We ran HSE06 on r2SCAN+rVV10 geometries on a free-standing (100) film of 6 cation layers cut from polar orthorhombic (Pca21) Hf0.5Zr0.5O2 (polar axis c, Hf and Zr in alternate planes, with 2 NH3 taken up on each face per 26 Å² cell) (remark: not checked against measurements; the bare film is only metastable) and found that its [E(slab + n NH3) − E(bare slab) − n E(NH3)]/n is -0.680 eV.

We ran one-shot HSE06 on r2SCAN+rVV10 orbitals and geometries on a free-standing (100) film of 6 cation layers cut from antipolar orthorhombic (Pbca) HfO2 (indexed on a 10.0 × 5.2 × 5.0 Å cell, with 2 H2O taken up on each face per 26 Å² cell) (remark: the same calculation in r2SCAN+rVV10 missed its lab check; the bare film is only metastable) and found that its [E(slab + n H2O) − E(bare slab) − n E(H2O)]/n is -1.631 eV.

We ran LDA on r2SCAN+rVV10 geometries on a slab model of the tetragonal ZrO2 (110) surface (P42/nmc, free-standing, 6 cation layers) (planes indexed using lattice constants 3.6, 3.6, 5.2 Å, surface oxygen replaced by NH, 2 on each face of the 26 Å² cell) (remark: not checked against measurements; the bare film is only metastable; it may have no barrier to the lower form; only metastable) and found that its surface functionalization energy per O replaced by NH (from the bare film, reactant NH3, byproduct H2O, negative if downhill) is 0.766 eV.